Calculated properties

formula & symmetry & system & method & remark & volume [Å³/atom] \\
\hline
Ge₃N₄ & I-43d & - & DFT-PBEsol & - & 11.3 \\
Rb₂I₂BrCl & Cm & - & DFT-HSE06 & - & 45.4 \\
Ti₃InB & Pm-3m & - & DFT (LDA) & - & 15.3 \\
Ta₂CSe₂ & R-3m & - & vdW-DF3-opt2 & - & 17.3 \\
Pb₂CdSnTe₄ & P4mm & - & PET-OMAD-S (machine-learned potential) & - & 31.2 \\
RhIr₂Mg₃ & P4/mmm & - & DFT-HSE06 & - & 14.7 \\
AgGa₃As₂Te₂ & P-4m2 & - & DFT-r2SCAN & doubtful: two programs disagree under PBEsol & 26.5 \\
Ge₄SSeTe₂ & R-3m & at 1.5 GPa & PET-MAD-S 1.6 (machine-learned potential) & - & 23.3 \\
cubic perovskite BaMoO3 & Pm-3m & -1% uniaxial strain along [001] & LAK & - & 13.6 \\
HfIn₃N₄ & Pm-3m & - & DFT-HSE06 & - & 12.7 \\
LiTaIrAl & F-43m & at 4 GPa & vdW-DF3-opt1 & - & 14.1 \\
YPdAu4 & R3m & - & DFT-HSE06 & - & 19.0 \\
BaMgCu & P4/nmm & - & r2SCAN+rVV10+SOC & - & 29.3 \\
TaNi & P4/nmm & -0.75% biaxial strain in the (001) plane & DFT-PBEsol & - & 14.0 \\
LuScCF₂ & C2/m & - & SevenNet-l3i5+D3(BJ) (machine-learned potential) & - & 13.6 \\
PbTiF6 & Fm-3m & -1.5% uniaxial strain along [001] & DFT-r2SCAN & - & 20.0 \\
TiZr₂ & I4/mmm & - & DFT-PBEsol & doubtful: it relaxed to a cell whose proportions differ from the given one's by over 8% & 20.4 \\
PdAu & P-3m1 & - & DFT-HSE06 & - & 16.3 \\
Sc4Ga5Si3 & Cm & - & DFT-r2SCAN & - & 17.7 \\
HfRhSi₂ & Pmn2₁ & - & PET-OMat-S (machine-learned potential) & - & 15.1 \\
AlSe & R-3m & - & DFT (LDA) & - & 23.9 \\
YMoSn & P4/nmm & - & DFT-PBEsol & - & 21.8 \\
Cd3Zn2Se2Te3 & Imm2 & +2% biaxial strain in the (010) plane & DFT (LDA) & - & 29.1 \\
WMo₃ & Cmmm & - & rev-vdW-DF2 & - & 15.7 \\